Relaxed structures from a DFT study of Sn on Zn's site near the interface of amorphous Al2O3 on amorphous InGaZn4O7

They can include metastable forms and reference structures, such as a clean host or a free molecule. Learned potentials proposed many of the starting structures, and made any amorphous part.

A periodic cell (Al52Ga11In11O155SnZn43, charge +2), relaxed in r2SCAN:
273
Lattice="11 0 0 0 11 0 0 0 25.5228" pbc="T T T"
Zn 3.562 4.365 0.045
O 2.19 0.292 0.077
Zn 0.545 1.295 0.144
Al 3.621 1.332 0.071
O 5.511 3.878 0.151
Zn 2.377 6.859 0.204
O 8.578 7.74 0.176
Al 10.683 4.585 0.333
Ga 6.686 0.471 0.384
Zn 10.559 7.91 0.422
Zn 5.085 8.586 0.352
In 7.566 5.831 0.624
O 7.029 9.714 0.558
O 3.205 8.779 0.771
Zn 8.672 2.359 1.341
O 2.979 5.589 1.451
O 6.001 7.177 1.465
O 3.991 1.846 1.741
O 10.425 1.548 1.822
O 6.865 1.291 2.049
O 7.76 3.982 2.027
O 10.807 4.49 2.137
O 0.787 7.645 2.125
In 7.754 8.454 2.093
In 5.705 3.245 2.208
Zn 4.442 6.484 2.413
Zn 1.304 5.767 2.529
O 8.671 6.628 2.627
Zn 2.333 8.867 2.567
Zn 10.758 10.897 2.789
O 9.488 9.412 2.986
Ga 2.97 1.003 3.05
Zn 0.294 2.804 3.134
O 1.692 10.657 3.07
O 4.776 4.791 3.361
In 8.908 4.806 3.639
Zn 10.418 7.655 3.552
O 3.749 7.887 3.632
O 6.802 9.612 3.562
Sn 6.293 0.568 3.833
O 2.114 2.472 3.805
O 4.345 0.134 3.942
O 5.946 2.493 4.27
O 1.837 5.532 4.447
Zn 5.307 8.684 4.501
O 10.177 3.35 4.718
In 3.229 3.95 4.744
Ga 8.796 10.018 4.657
O 10.312 0.202 4.815
Zn 5.732 5.609 4.842
O 0.805 8.354 4.911
O 9.881 6.281 5.079
Zn 2.518 7.372 5.096
O 7.69 0.397 5.286
O 7.561 4.946 5.305
Zn 0.97 10.263 5.301
O 6.314 7.271 5.539
In 0.305 4.835 5.787
O 8.845 8.629 5.807
Zn 4.192 0.282 5.921
Zn 9.563 1.678 5.926
Ga 8.091 6.814 5.929
O 4.654 4.499 6.102
O 5.304 9.73 6.121
In 6.51 3.188 6.231
O 2.362 0.168 6.267
O 1.833 3.61 6.634
In 10.653 7.898 6.685
O 3.25 7.812 6.829
O 5.406 1.41 6.982
Zn 6.736 10.839 7.01
Zn 1.588 1.67 7.08
O 8.2 2.311 7.177
Zn 5.341 8.224 7.327
O 0.584 6.145 7.452
O 0.617 9.52 7.471
O 10.758 1.54 7.597
Zn 2.592 9.538 7.637
O 8.75 6.904 7.732
Zn 4.724 5.088 7.978
O 6.302 4.033 8.213
Zn 2.393 6.766 8.196
Ga 2.006 3.861 8.522
O 5.596 6.756 8.518
O 6.794 9.604 8.473
Zn 4.288 1.19 8.595
Zn 9.752 2.86 8.6
Zn 0.003 10.902 8.672
O 2.615 2.143 8.853
Zn 7.057 2.377 8.868
Zn 7.324 5.635 8.886
O 3.868 10.294 8.889
Zn 10.269 5.705 8.994
O 3.149 5.154 9.104
In 8.405 8.508 9.236
O 8.814 4.456 9.331
O 0.434 4.007 9.426
O 2.267 7.852 9.73
O 9.52 10.185 9.733
O 5.724 1.393 9.934
O 8.609 2.053 10.112
Zn 5.728 10.227 10.118
O 1.194 0.007 10.233
O 10.389 7.202 10.21
O 7.527 7.052 10.43
Zn 5.527 7.259 10.395
In 2.869 9.633 10.718
Ga 8.569 0.394 10.888
In 2.165 1.727 10.976
Ga 1.055 7.316 10.992
Ga 8.447 3.694 11.14
O 4.769 8.83 11.228
O 6.616 3.923 11.316
Zn 3.47 5.119 11.262
Ga 5.423 2.49 11.388
O 3.717 3.201 11.448
Zn 0.442 4.42 11.402
Zn 10.823 10.045 11.437
O 7.194 10.358 11.384
O 3.527 0.343 11.792
O 9.632 4.969 11.826
Zn 8.97 6.955 11.773
O 4.949 6.148 11.945
O 1.709 5.83 11.979
O 1.213 8.835 12.018
O 9.798 0.448 12.234
O 0.742 2.681 12.158
O 9.423 8.664 12.629
Zn 6.476 5.309 12.772
O 8.46 2.664 12.875
Zn 4.757 7.851 12.992
O 5.659 1.641 13.108
Zn 7.77 9.578 13.056
Ga 10.199 2.026 13.164
Al 4.152 0.545 13.406
O 8.011 6.244 13.597
Zn 0.028 8.594 13.683
Zn 9.677 5.297 13.798
O 3.018 7.551 13.855
Al 2.01 6.098 14.02
Ga 7.122 2.436 14.114
Zn 1.6 2.695 14.145
Zn 4.328 3.281 14.079
O 6.356 8.329 14.1
O 2.731 4.45 14.187
O 0.221 6.677 14.198
O 3.222 1.68 14.269
O 6.194 4.086 14.325
O 4.243 9.991 14.312
O 0.238 1.262 14.42
O 10.513 3.725 14.377
O 7.215 10.652 14.601
O 1.249 9.631 14.818
Al 2.871 8.932 14.931
Al 7.584 7.318 14.972
Al 5.795 9.772 15.25
Al 0.379 0.002 15.55
O 7.81 1.902 15.754
O 9.073 7.823 15.822
O 9.722 10.426 15.942
Al 8.141 0.194 15.97
O 4.35 5.711 15.992
O 1.813 6.019 15.957
Al 0.171 6.723 16.035
O 4.594 3.261 16.146
Al 10.753 3.771 16.1
Al 2.956 4.461 16.128
Al 5.899 4.786 16.056
O 1.496 3.267 16.237
O 6.838 6.376 16.232
O 5.326 0.166 16.539
O 10.098 5.416 16.562
O 3.2 8.423 16.577
O 6.383 8.905 16.691
O 7.391 4.154 16.98
Al 9.74 8.972 16.961
O 0.915 0.529 17.059
Al 4.836 1.791 17.092
O 0.34 8.198 17.057
O 9.855 2.856 17.238
Al 3.526 6.509 17.4
Al 1.613 2.004 17.51
Al 7.959 2.533 17.526
Al 8.54 5.378 17.523
O 7.737 0.034 17.716
Al 6.431 7.468 17.797
Al 1.931 8.66 17.813
O 3.283 1.55 17.924
O 3.067 4.744 17.912
Al 6.082 10.252 17.96
O 6.16 2.333 18.201
O 5.034 6.561 18.432
O 7.789 6.61 18.568
O 2.429 7.207 18.618
O 9.474 9.434 18.661
O 2.216 10.037 18.834
O 1.094 2.943 18.912
O 8.781 1.91 19.103
Al 10.197 3.077 19.094
O 9.177 4.58 19.079
O 5.988 8.832 19.075
Al 8.938 0.146 19.234
Al 3.315 0.355 19.231
O 5.074 0.133 19.301
Al 2.501 4.181 19.453
Al 5.739 3.102 19.712
O 3.935 3.113 20.098
O 6.455 4.694 20.057
O 1.142 5.289 20.065
Al 8.19 5.622 20.139
Al 5.192 5.934 20.076
O 0.728 8.406 20.147
Al 10.001 8.501 20.051
O 10.674 0.25 20.259
Al 2.021 6.96 20.321
Al 1.182 10.142 20.407
O 9.352 6.985 20.465
O 3.572 5.588 20.642
Al 5.035 8.653 20.56
O 7.748 10.813 20.558
Al 6.089 0.344 20.807
O 2.442 0.435 20.782
O 10.536 3.032 20.945
O 3.305 8.349 20.976
O 5.898 2.061 21.143
O 5.843 7.167 21.193
Al 0.576 4.362 21.42
O 9.513 9.184 21.641
Al 10.745 1.427 21.659
O 5.302 10 21.654
Al 4.248 2.629 21.835
O 8.364 5.551 22.023
O 2.182 3.76 22.074
O 1.824 6.633 22.139
Al 9.024 7.299 22.178
Al 8.396 10.483 22.223
O 0.959 10.058 22.353
O 9.233 1.127 22.513
Al 3.281 5.34 22.501
Al 2.35 0.314 22.567
Al 2.958 8.082 22.733
O 3.952 1.154 22.78
O 4.703 4.08 22.815
O 1.058 1.598 22.961
O 10.791 4.816 22.969
O 7.628 7.926 23.006
O 6.841 0.316 23.051
Al 5.96 7.227 23.071
O 4.193 6.841 23.178
Al 8.962 4.581 23.322
O 10.417 7.496 23.29
O 7.549 3.392 23.386
Al 10.616 9.315 23.36
Al 5.062 10.578 23.372
Al 7.901 1.677 23.516
O 3.253 9.855 23.501
Al 0.791 6.361 23.639
Al 1.639 3.247 23.781
O 8.968 9.945 23.895
Al 6.036 4.222 23.974
O 2.296 5.103 24.115
O 5.753 8.866 24.093
O 6.51 5.888 24.219
O 1.909 7.883 24.206
Al 7.714 8.872 24.536
O 2.997 2.714 24.798
Al 2.122 9.563 25.018
O 5.041 0.405 25.089
O 0.383 3.15 25.116
O 9.073 4.73 25.116
O 0.296 9.57 25.086
O 8.043 1.509 25.255
O 0.365 6.147 25.436

A periodic cell (Al52Ga11In11O155SnZn43, charge +2), relaxed in HSE06:
273
Lattice="11 0 0 0 11 0 0 0 25.5228" pbc="T T T"
Al 3.619 1.317 0.048
O 2.187 0.283 0.05
Zn 0.55 1.305 0.127
O 5.51 3.861 0.146
Zn 3.563 4.335 0.051
Zn 2.415 6.832 0.131
O 8.578 7.743 0.187
Al 10.688 4.596 0.308
Zn 5.094 8.592 0.346
Ga 6.688 0.467 0.356
Zn 10.567 7.907 0.411
O 7.038 9.714 0.532
In 7.571 5.848 0.61
O 3.199 8.762 0.738
Zn 8.667 2.364 1.319
O 2.981 5.594 1.428
O 6.005 7.166 1.448
O 3.987 1.841 1.715
O 10.429 1.557 1.813
O 6.857 1.295 2.016
O 7.766 4.003 2.013
O 10.808 4.508 2.109
O 0.753 7.659 2.133
In 7.738 8.468 2.092
In 5.72 3.243 2.201
Zn 4.439 6.478 2.402
Zn 1.303 5.789 2.496
Zn 2.321 8.867 2.53
O 8.659 6.658 2.654
Zn 10.763 10.912 2.792
Ga 2.962 1.025 3.031
O 9.444 9.458 3.011
O 1.697 10.668 3.046
Zn 0.289 2.837 3.112
O 4.777 4.778 3.349
O 6.647 9.61 3.44
In 8.894 4.824 3.633
Zn 10.387 7.673 3.555
O 3.719 7.875 3.619
Sn 6.29 0.555 3.788
O 2.117 2.503 3.776
O 4.338 0.219 3.958
O 6.033 2.486 4.242
O 1.823 5.535 4.436
Zn 5.284 8.675 4.491
O 10.179 3.382 4.705
In 3.215 3.972 4.724
Ga 8.866 10.047 4.704
O 10.337 0.236 4.837
Zn 5.741 5.582 4.845
O 0.779 8.365 4.919
O 9.87 6.281 5.088
Zn 2.495 7.385 5.087
O 7.656 0.332 5.248
O 7.566 4.943 5.301
Zn 0.973 10.261 5.334
O 6.315 7.263 5.522
In 0.306 4.85 5.776
O 8.857 8.63 5.809
Zn 4.182 0.29 5.913
Zn 9.591 1.722 5.941
Ga 8.089 6.814 5.921
O 4.645 4.466 6.081
O 5.256 9.708 6.118
In 6.512 3.163 6.217
O 2.357 0.172 6.295
O 1.808 3.62 6.641
In 10.647 7.888 6.69
O 3.22 7.796 6.834
O 5.396 1.406 6.982
Zn 6.694 10.817 6.983
Zn 1.587 1.679 7.103
O 8.189 2.289 7.16
Zn 5.317 8.197 7.314
O 0.559 6.141 7.451
O 0.608 9.504 7.474
O 10.756 1.536 7.62
Zn 2.595 9.533 7.643
O 8.733 6.922 7.73
Zn 4.727 5.075 7.965
O 6.312 4.032 8.179
Zn 2.368 6.763 8.215
Ga 1.993 3.863 8.529
O 5.594 6.745 8.521
O 6.772 9.61 8.472
Zn 4.283 1.191 8.606
Zn 9.754 2.848 8.632
Zn 0 10.881 8.682
O 2.606 2.151 8.869
Zn 7.052 2.388 8.869
Zn 7.329 5.634 8.873
O 3.85 10.301 8.908
Zn 10.265 5.7 9.02
O 3.148 5.146 9.085
In 8.363 8.516 9.216
O 8.806 4.447 9.344
O 0.432 4.011 9.443
O 9.502 10.161 9.728
O 2.27 7.848 9.752
O 5.72 1.403 9.941
O 8.595 2.047 10.121
Zn 5.72 10.233 10.132
O 10.417 7.172 10.249
O 1.194 10.998 10.243
O 7.536 7.065 10.422
Zn 5.53 7.251 10.402
In 2.865 9.631 10.726
Ga 8.572 0.384 10.885
In 2.162 1.712 10.986
Ga 1.077 7.304 11.021
Ga 8.44 3.683 11.157
O 4.76 8.825 11.228
O 6.615 3.903 11.343
Zn 3.477 5.102 11.29
Ga 5.418 2.476 11.406
O 3.714 3.184 11.447
Zn 0.437 4.411 11.428
Zn 10.812 10.015 11.435
O 7.195 10.363 11.391
O 3.517 0.335 11.808
O 9.622 4.952 11.845
Zn 8.977 6.959 11.77
O 1.719 5.815 12.001
O 4.957 6.145 11.956
O 1.22 8.83 12.031
O 9.809 0.447 12.214
O 0.746 2.664 12.165
O 9.432 8.664 12.644
Zn 6.475 5.296 12.795
O 8.465 2.646 12.897
Zn 4.75 7.854 12.997
O 5.651 1.636 13.126
Zn 7.772 9.578 13.063
Ga 10.203 2.006 13.164
Al 4.143 0.54 13.419
O 8.009 6.245 13.611
Zn 0.041 8.582 13.7
Zn 9.678 5.295 13.815
O 3.019 7.549 13.88
Ga 7.124 2.422 14.13
Zn 4.326 3.263 14.118
Al 2.022 6.092 14.055
O 6.356 8.33 14.107
Zn 1.589 2.689 14.165
O 2.735 4.445 14.213
O 0.235 6.67 14.226
O 3.212 1.673 14.274
O 6.193 4.069 14.346
O 4.241 9.99 14.331
O 0.223 1.254 14.436
O 10.528 3.725 14.39
O 7.22 10.646 14.617
O 1.25 9.634 14.842
Al 7.574 7.316 14.984
Al 2.868 8.931 14.952
Al 5.799 9.768 15.259
Al 0.376 0.002 15.57
O 7.807 1.89 15.773
O 9.054 7.824 15.839
Al 8.135 0.183 15.991
O 4.349 5.694 16.009
O 1.825 6.014 15.985
O 9.72 10.422 15.961
Al 10.76 3.771 16.11
Al 2.962 4.449 16.149
Al 5.898 4.776 16.07
Al 0.186 6.712 16.057
O 4.596 3.248 16.171
O 6.822 6.37 16.236
O 1.499 3.266 16.254
O 5.332 0.162 16.552
O 10.101 5.416 16.573
O 3.191 8.414 16.593
O 6.37 8.895 16.698
O 7.394 4.152 16.985
Al 9.735 8.964 16.968
O 0.913 0.54 17.071
Al 4.844 1.78 17.117
O 0.334 8.189 17.067
O 9.854 2.871 17.247
Al 3.518 6.499 17.407
Al 1.618 2.005 17.526
Al 7.965 2.535 17.533
Al 8.548 5.364 17.535
O 7.736 0.011 17.73
Al 6.425 7.456 17.797
Al 1.923 8.647 17.825
O 3.284 1.539 17.937
O 3.072 4.734 17.928
Al 6.083 10.238 17.966
O 6.168 2.332 18.215
O 5.024 6.564 18.44
O 7.783 6.593 18.567
O 2.418 7.193 18.622
O 9.48 9.429 18.666
O 2.209 10.028 18.836
O 1.095 2.942 18.923
O 8.792 1.897 19.092
Al 10.199 3.071 19.098
O 9.172 4.572 19.091
O 5.993 8.822 19.078
Al 8.938 0.136 19.235
Al 3.313 0.337 19.233
O 5.072 0.121 19.302
Al 2.505 4.177 19.468
Al 5.738 3.101 19.721
O 3.938 3.11 20.108
O 6.448 4.692 20.061
O 1.143 5.281 20.069
Al 8.183 5.621 20.138
Al 5.188 5.932 20.078
Al 10.003 8.499 20.054
O 0.728 8.401 20.151
O 10.671 0.242 20.26
Al 2.022 6.948 20.322
Al 1.176 10.137 20.407
O 9.337 6.99 20.458
O 3.571 5.579 20.645
Al 5.041 8.644 20.558
O 7.749 10.812 20.558
Al 6.09 0.338 20.807
O 2.438 0.423 20.778
O 10.537 3.022 20.945
O 3.312 8.335 20.968
O 5.898 2.054 21.144
O 5.841 7.16 21.197
Al 0.574 4.354 21.418
O 9.508 9.179 21.639
O 5.303 9.994 21.648
Al 10.748 1.416 21.655
Al 4.255 2.622 21.837
O 8.366 5.55 22.015
O 2.178 3.76 22.072
O 1.828 6.622 22.131
Al 9.018 7.298 22.17
Al 8.4 10.485 22.219
O 0.949 10.066 22.347
O 9.236 1.123 22.509
Al 3.279 5.332 22.498
Al 2.347 0.311 22.56
Al 2.964 8.073 22.717
O 3.949 1.147 22.773
O 4.702 4.069 22.82
O 6.843 0.314 23.038
O 1.06 1.598 22.951
O 10.788 4.816 22.961
O 7.628 7.91 23.013
Al 5.958 7.221 23.071
O 4.191 6.833 23.178
Al 8.96 4.587 23.316
O 10.413 7.492 23.274
Al 10.615 9.307 23.348
O 7.553 3.393 23.383
Al 5.06 10.566 23.361
Al 7.9 1.677 23.498
O 3.252 9.849 23.481
Al 0.785 6.36 23.619
Al 1.638 3.247 23.77
O 8.969 9.938 23.884
Al 6.037 4.216 23.976
O 2.303 5.102 24.111
O 5.751 8.859 24.079
O 6.507 5.879 24.22
O 1.901 7.886 24.171
Al 7.72 8.866 24.53
O 2.982 2.7 24.791
Al 2.117 9.555 24.991
O 5.04 0.394 25.073
O 0.38 3.158 25.098
O 9.074 4.746 25.106
O 0.295 9.56 25.068
O 8.04 1.509 25.233
O 0.375 6.152 25.416

A periodic cell (Al52Ga11In11O155SnZn43, charge +2), relaxed in HSE06:
273
Lattice="11 0 0 0 11 0 0 0 25.5228" pbc="T T T"
O 2.155 0.274 0.028
Al 3.594 1.303 0.022
Zn 3.532 4.332 0.046
Zn 0.526 1.308 0.101
O 5.479 3.847 0.129
Zn 2.376 6.836 0.154
O 8.545 7.714 0.198
Ga 6.671 0.441 0.344
Al 10.661 4.581 0.32
Zn 10.525 7.882 0.411
Zn 5.084 8.599 0.364
O 7.04 9.694 0.518
In 7.538 5.824 0.596
O 3.178 8.762 0.739
Zn 8.612 2.377 1.295
O 2.945 5.586 1.43
O 5.971 7.12 1.426
O 3.934 1.822 1.694
O 10.381 1.569 1.786
O 6.803 1.302 1.983
O 7.722 4.005 2.014
O 10.773 4.49 2.125
O 0.733 7.648 2.131
In 7.654 8.424 2.131
In 5.671 3.224 2.18
Zn 4.405 6.482 2.413
Zn 1.273 5.77 2.507
Zn 2.309 8.851 2.526
O 8.678 6.648 2.654
Zn 10.642 10.903 2.699
Ga 2.895 1.036 3.004
O 9.371 9.445 3.025
O 1.603 10.668 3.018
Zn 0.229 2.816 3.137
O 6.357 9.587 3.233
O 4.726 4.752 3.315
Zn 10.35 7.659 3.528
In 8.85 4.811 3.646
O 3.669 7.862 3.634
Sn 6.161 0.501 3.711
O 2.065 2.501 3.781
O 4.202 0.179 3.952
O 5.87 2.432 4.213
O 1.782 5.519 4.451
Zn 5.255 8.649 4.564
In 3.203 3.963 4.715
Ga 8.9 10.076 4.732
O 10.322 0.293 4.825
O 10.139 3.371 4.753
Zn 5.786 5.534 4.753
O 0.748 8.397 4.905
Zn 1.026 10.32 5.039
O 7.596 0.296 5.065
O 9.84 6.294 5.108
O 6.486 7.233 5.109
Zn 2.461 7.369 5.092
O 7.556 4.817 5.325
In 0.282 4.834 5.799
Zn 4.101 0.227 5.902
Ga 8.089 6.855 5.878
O 8.858 8.694 5.878
Zn 9.508 1.741 5.985
O 4.629 4.543 6.052
O 5.327 9.757 6.132
In 6.388 3.129 6.19
O 2.243 0.118 6.273
O 1.798 3.591 6.652
In 10.652 7.895 6.665
O 3.124 7.834 6.838
O 5.183 1.468 6.928
Zn 6.751 0.071 6.97
Zn 1.533 1.656 7.088
O 7.897 1.907 7.11
O 0.535 6.13 7.461
O 10.688 1.564 7.649
Zn 2.407 9.54 7.59
O 8.664 6.932 7.705
Zn 5.105 8.649 7.699
O 0.499 9.391 7.7
Zn 4.805 5.247 7.891
O 6.364 4.109 8.14
Zn 2.354 6.766 8.231
Ga 2.096 3.829 8.524
O 5.593 6.929 8.472
O 6.738 9.819 8.525
Zn 4.272 1.112 8.603
Zn 10.928 10.891 8.716
Zn 7.405 5.667 8.818
O 3.847 10.16 8.774
O 2.591 2.082 8.861
Zn 7.11 2.462 8.873
Zn 9.99 2.858 8.864
O 3.223 5.14 9.043
Zn 10.331 5.703 9.053
In 8.281 8.575 9.085
O 8.879 4.427 9.314
O 0.554 4.005 9.506
O 9.447 10.151 9.775
O 5.726 1.435 9.91
O 2.407 7.726 9.854
O 8.636 2.066 10.141
O 1.214 10.978 10.225
O 10.509 7.122 10.312
Zn 5.794 10.339 10.277
O 7.584 7.1 10.362
Zn 5.566 7.262 10.391
In 2.892 9.607 10.674
Ga 8.602 0.413 10.944
In 2.164 1.701 10.993
Ga 1.149 7.275 11.09
Ga 8.453 3.689 11.184
Zn 3.514 5.123 11.236
O 4.819 8.867 11.214
O 6.63 3.915 11.33
Ga 5.417 2.497 11.386
O 3.714 3.198 11.414
Zn 10.819 9.967 11.419
Zn 0.476 4.421 11.498
O 7.196 10.512 11.555
O 3.578 0.327 11.735
Zn 9.011 6.989 11.724
O 9.638 4.946 11.848
O 4.984 6.168 11.935
O 1.264 8.839 12.04
O 1.775 5.789 12.068
O 9.901 0.46 12.205
O 0.766 2.655 12.187
O 9.462 8.675 12.646
Zn 6.482 5.303 12.8
O 8.468 2.621 12.897
Zn 4.765 7.877 12.985
O 5.645 1.66 13.114
Zn 7.812 9.57 13.116
Ga 10.217 2.013 13.187
Al 4.162 0.526 13.374
O 8.016 6.263 13.594
Zn 0.068 8.584 13.709
Zn 9.688 5.33 13.819
O 3.045 7.547 13.888
Ga 7.126 2.414 14.134
Zn 4.331 3.236 14.115
Al 2.059 6.08 14.067
O 6.366 8.338 14.107
O 3.199 1.645 14.208
Zn 1.598 2.683 14.181
O 2.75 4.423 14.239
O 0.263 6.672 14.239
O 6.202 4.067 14.343
O 4.253 9.99 14.31
O 10.522 3.745 14.385
O 0.201 1.285 14.496
O 7.22 10.653 14.64
O 1.263 9.65 14.841
Al 2.879 8.939 14.949
Al 7.571 7.313 14.983
Al 5.798 9.771 15.266
Al 0.376 0 15.589
O 7.806 1.889 15.781
O 9.045 7.823 15.836
Al 8.139 0.184 16.009
O 4.354 5.671 16.018
O 1.852 6.009 16
O 9.721 10.416 15.969
Al 10.757 3.76 16.107
Al 5.906 4.77 16.066
Al 0.213 6.7 16.068
O 4.591 3.219 16.158
Al 2.976 4.42 16.16
O 6.815 6.366 16.227
O 1.496 3.253 16.262
O 5.32 0.15 16.559
O 10.112 5.413 16.577
O 3.194 8.422 16.589
O 6.36 8.886 16.701
O 7.396 4.151 16.983
Al 9.732 8.952 16.968
O 0.91 0.525 17.096
Al 4.84 1.766 17.128
O 0.337 8.187 17.059
O 9.849 2.869 17.249
Al 3.506 6.478 17.405
Al 1.61 1.996 17.541
Al 7.959 2.536 17.539
Al 8.555 5.358 17.538
O 7.726 0 17.738
Al 6.414 7.445 17.796
Al 1.928 8.645 17.821
O 3.279 1.53 17.944
O 3.074 4.711 17.937
Al 6.073 10.226 17.973
O 6.164 2.331 18.217
O 5.013 6.553 18.439
O 7.774 6.583 18.562
O 2.407 7.183 18.614
O 9.472 9.415 18.665
O 2.211 10.015 18.846
O 1.086 2.933 18.933
O 8.786 1.886 19.09
Al 10.192 3.062 19.1
O 9.162 4.562 19.093
O 5.978 8.809 19.08
Al 8.929 0.124 19.239
Al 3.308 0.331 19.244
O 5.068 0.118 19.308
Al 2.499 4.17 19.482
Al 5.728 3.087 19.728
O 3.929 3.089 20.112
O 6.436 4.68 20.06
O 1.124 5.276 20.061
Al 8.168 5.609 20.138
Al 5.173 5.917 20.075
O 0.715 8.391 20.149
Al 9.99 8.486 20.055
O 10.658 0.23 20.26
Al 2.003 6.941 20.317
Al 1.164 10.127 20.408
O 9.323 6.976 20.458
O 3.554 5.559 20.636
Al 5.023 8.626 20.556
O 7.739 10.795 20.558
Al 6.083 0.322 20.822
O 2.422 0.415 20.783
O 10.518 3.012 20.946
O 3.294 8.317 20.965
O 5.89 2.04 21.151
O 5.824 7.144 21.194
Al 0.551 4.35 21.411
O 9.497 9.162 21.64
O 5.282 9.975 21.646
Al 10.731 1.405 21.655
Al 4.242 2.601 21.839
O 8.351 5.536 22.013
O 2.154 3.752 22.06
O 1.807 6.61 22.127
Al 9.001 7.284 22.171
Al 8.387 10.464 22.221
O 0.93 10.055 22.352
O 9.218 1.106 22.505
Al 3.258 5.318 22.492
Al 2.327 0.299 22.566
Al 2.946 8.055 22.717
O 3.931 1.131 22.778
O 4.678 4.055 22.81
O 6.823 0.294 23.024
O 1.038 1.589 22.953
O 10.768 4.802 22.959
O 7.61 7.899 23.011
Al 5.939 7.208 23.07
O 4.173 6.813 23.169
Al 8.94 4.57 23.316
O 10.395 7.474 23.277
O 7.531 3.378 23.372
Al 10.599 9.289 23.352
Al 5.04 10.536 23.362
Al 7.876 1.662 23.485
O 3.231 9.83 23.478
Al 0.769 6.341 23.622
Al 1.615 3.247 23.762
O 8.954 9.919 23.884
Al 6.013 4.2 23.964
O 2.276 5.09 24.102
O 5.726 8.839 24.08
O 6.492 5.859 24.202
O 1.883 7.868 24.173
Al 7.708 8.844 24.536
O 2.962 2.695 24.776
Al 2.093 9.54 24.987
O 5.017 0.369 25.067
O 0.364 3.157 25.096
O 9.05 4.715 25.108
O 0.272 9.535 25.076
O 8.019 1.491 25.217
O 0.348 6.135 25.42
